Mg4MnTe5 (space group I-4)
functional: r²SCAN+rVV10
density: 3.98 g/cm³
energy above competing phases: 11 meV/atom
cohesive energy: 3.24 eV/atom

La8Pd9Se12 (space group I-42d)
functional: r²SCAN
bulk modulus: 75 GPa

LiMgCd3InO6 (space group C2, monoclinic)
functional: r²SCAN
density: 6.86 g/cm³
energy above competing phases: 40 meV/atom
cohesive energy: 3.88 eV/atom

MnAl2Si(20-23) slab (space group P63/mmc, hexagonal)
functional: r²SCAN
surface energy: 1.56 J/m²

Cd4TeSe3 (space group Pmm2, orthorhombic), Na_Cd defect
functional: r²SCAN+rVV10, against HSE06's band edges
defect's deepest level, from the nearer band edge: 0.35 eV
dopant acceptor level above the valence-band top: 0.35 eV

GdAg16In14GaSe16S16 (space group P1, triclinic)
functional: r²SCAN+rVV10
formation energy: -0.57 eV per atom

NiSe (nickel(II) selenide) (space group F-43m, cubic)
functional: r²SCAN
density: 6.20 g/cm³
cohesive energy: 3.81 eV/atom
states at Fermi level: 0.968 per eV per atom
measured: NiSe (phase not stated): density 7.2 g/cm³ (300 K), cohesive energy 728 kJ/mol (heats of formation)

AgNiO2 (silver nickelate) (space group C2/m, monoclinic)
functional: r²SCAN
formation energy: -0.74 eV per atom

FeAsO4·H2O (space group C2/c, monoclinic)
functional: r²SCAN+U
largest atomic moment: 3.98 μB
magnetisation: 0.00 T
lead of parallel spins over the best other order: -19 meV per magnetic atom

BeSiAs2 (space group Pmc21, orthorhombic), start: r²SCAN
functional: GW (G₀W₀@r²SCAN)
calculated band gap: 1.58 eV

Mg7MnO8 (space group Fm-3m, cubic)
functional: r²SCAN+U
volume: 9.5 Å³ per atom

Mn2CoNi (space group Fm-3m, cubic)
functional: r²SCAN
bulk modulus: 183 GPa

Sr19O18(O2)2 (space group P4/mmm, tetragonal)
functional: r²SCAN
formation energy: -2.73 eV per atom

Cd6ZnSb2Te4 (space group C2, monoclinic)
functional: G₀W₀@r²SCAN (with r²SCAN's spin-orbit coupling added)
calculated least direct gap by G0W0 with spin-orbit coupling: 0.86 eV
calculated excess of the least direct gap over the band gap by G0W0 with spin-orbit coupling: 0.00 eV

Hg3Ga2S6 (space group C2)
functional: r²SCAN
magnetic moment: 0.00 μB per atom

SiP2O7 (silicon pyrophosphate) (space group P63/m, hexagonal), no spin
functional: r²SCAN
calculated band gap: 6.99 eV

Cu3ZnGa2Si5AsP12 (space group P1), neutral Cu vacancy, Cu-rich
functional: r²SCAN
formation energy: 1.40 eV

AgPb3SiSe4Br3(10-10) slab (space group P63, hexagonal), another cut
functional: r²SCAN
surface energy: 0.19 J/m²

Ca6Ga2As2Se5 (space group R-3m, rhombohedral), light: sun, lifetime: 1, gap: G0W0, bands: semilocal
functional: AMSET (on r²SCAN's bands)
mobility of electrons in the cell: 228.8 cm²/(V s)
mobility of holes in the cell: 11.2 cm²/(V s)

PdAsS (space group P213)
functional: HSE06
calculated band gap: 0.00 eV

Cu3Ge2Nb2O12 (space group P-1)
functional: r²SCAN+U
remark: the magnetic order is undecided
largest atomic moment: 0.73 μB
magnetisation: 0.00 T
lead of parallel spins over the best other order: 0.0 meV per magnetic atom

Li2LaAlO4 (space group P3121, trigonal)
functional: r²SCAN+U, at the ground state's structure
estimated depth of Ce³⁺'s 5d level below the conduction band: 0.46 eV

BiTaO4 (bismuth tantalate) (space group Pnna, orthorhombic)
functional: r²SCAN
bulk modulus: 105 GPa

LiV3O4 (space group Cmmm)
functional: r²SCAN
magnetic moment: 0.00 μB per atom

La2Ru3Os (space group R-3m, rhombohedral)
functional: r²SCAN
magnetic moment: 0.00 μB per atom

SnTe2 (tin ditelluride) (space group Pnnm, orthorhombic)
functional: r²SCAN+rVV10
formation energy: -0.09 eV per atom

Ni3Ga3Ge2 (space group R3m, rhombohedral)
functional: r²SCAN
bulk modulus: 125 GPa

ScNi3 (space group P-4m2, tetragonal)
functional: r²SCAN
density: 7.19 g/cm³
energy above competing phases: 19 meV/atom
cohesive energy: 4.88 eV/atom
states at Fermi level: 0.77 per eV per atom

BeGaAl2GeN5 (space group Cmc21)
functional: r²SCAN
formation energy: -1.06 eV per atom

CsRbSiTe3 (space group P21/c, monoclinic)
functional: HSE06
calculated band gap: 1.70 eV

PbHf7O16 (space group P1)
functional: HSE06
calculated band gap: 3.83 eV

TiNb2WSe2 (space group C2/m)
functional: r²SCAN
volume: 18.0 Å³ per atom